Computed values

| compound | symmetry | system | method | result |
|---|---|---|---|---|
| monoclinic C2H8FN4O4P | Cc | -1.6% uniaxial strain along [001] | HSE06+D3 | maximum first-shell bond length around phosphorus 1.572 Å; average transverse strain 0.318 % |
| monoclinic Ni8As2P | C2/m | +0.8% biaxial strain in the (001) plane | DFT (r2SCAN) | maximum first-shell bond length around phosphorus 2.281 Å; (001) out-of-plane strain -0.992 % |
| triclinic C9H7P3 | P-1 | +2% biaxial strain in the (001) plane | HSE06+D3 | maximum first-shell bond length around phosphorus 1.823 Å; (001) out-of-plane strain -1.741 % |
| monoclinic CoPSe | P2_1/c | at 12 GPa | hybrid DFT (HSE06) | maximum first-shell bond length around phosphorus 2.270 Å; volumetric change -6.985 % |
| monoclinic Ca2Ag7AuP4 | Pm | -2.4% biaxial strain in the (001) plane | DFT (r2SCAN) | maximum first-shell bond length around phosphorus 2.733 Å; (001) out-of-plane strain 2.424 % |
| MoPO5 | C2/c | at 4 GPa | DFT (r2SCAN) | maximum first-shell bond length around phosphorus 1.532 Å; volumetric change -6.353 % |
| monoclinic TaAsP | P2/c | -0.8% uniaxial strain along [010] | DFT (r2SCAN) | maximum first-shell bond length around phosphorus 2.978 Å; average transverse strain 0.143 % |
| orthorhombic Al6PSb5 | Pmmm | at 4.5 GPa | DFT (r2SCAN) | maximum first-shell bond length around phosphorus 2.578 Å; volumetric change -6.444 % |
| orthorhombic Ga2AlPAs2 | Imm2 | -1% biaxial strain in the (010) plane | DFT (PBEsol) | maximum first-shell bond length around phosphorus 2.379 Å; (010) out-of-plane strain 0.607 % |
| Ag3PS4 | Pmn21 | - | hybrid DFT (HSE06) | maximum first-shell bond length around phosphorus 2.057 Å |
| triclinic Ge4RuP4 | P1 | - | hybrid DFT (HSE06) | maximum first-shell bond length around phosphorus 2.393 Å |
| Sc2PSe | Pmmn | +1.5% biaxial strain in the (001) plane | DFT (r2SCAN) | maximum first-shell bond length around phosphorus 2.725 Å; (001) out-of-plane strain -0.915 % |
| orthorhombic Li5PS4Cl2 | Amm2 | -4.5% uniaxial strain along [010] | DFT (PBEsol) | maximum first-shell bond length around phosphorus 2.056 Å; average transverse strain 1.380 % |
| orthorhombic Al3Ga4N4P3 | Imm2 | +3% uniaxial strain along [010] | r²SCAN+rVV10 | maximum first-shell bond length around phosphorus 2.299 Å; average transverse strain -0.844 % |